Computed values

PBEsol predicts that the (100) surface of In4PAs2Sb (I-42m) (6.1 Å film) has a surface energy of 0.60 J/m².
r²SCAN gives the (100) surface of Ba2HgSbBi (Cmc21) (4.9 Å film) a surface energy of 0.52 J/m².
PBEsol predicts that a (010)-oriented Cu2MgSSe3Si surface (Cm, No. 8) (4.0-Å-thick slab) has a surface energy of 0.49 J/m².
r²SCAN+D3(BJ)-ATM predicts that a (100)-oriented Ag2GaZn8 surface (C2/m, No. 12) (13.4-Å-thick slab) has a surface energy of 1.26 J/m².
mBEEF gives a (101)-oriented CaSc4Zn5 surface (P4/mmm, No. 123) (9.9-Å-thick slab) (remark: doubtful: it includes the strain energy of another functional's geometry) a surface energy of 1.39 J/m².
PET-OMAD-S (machine-learned potential) predicts that the (010) surface of KAuSe (Cmcm) (12.2 Å film) has a surface energy of 0.21 J/m².
r²SCAN+SOC predicts that the (100) surface of Ag8Sn3 (C2/m) (4.5 Å film) has a surface energy of 0.85 J/m².
GAM gives a (11-20)-oriented CScTeY surface (P6_3mc, No. 186) (3.7-Å-thick slab) (remark: doubtful: it includes the strain energy of another functional's geometry) a surface energy of 0.46 J/m².
N12 gives a (100)-oriented AuLa2Rh2 surface (P4/mbm, No. 127) (7.4-Å-thick slab) (remark: doubtful: it includes the strain energy of another functional's geometry) a surface energy of 1.20 J/m².
r²SCAN+rVV10 gives a (110)-oriented InRh2Y3 surface (P4/mmm, No. 123) (9.5-Å-thick slab) (remark: doubtful: it includes the strain energy of another functional's geometry) a surface energy of 1.33 J/m².
PBEsol predicts that a (10-10)-oriented GdPdSb surface (P6_3mc, No. 186) (15.8-Å-thick slab) has a surface energy of 1.36 J/m².
PBEsol gives a (11-20)-oriented LaPSZn surface (R-3m, No. 166) (4.3-Å-thick slab) a surface energy of 0.53 J/m².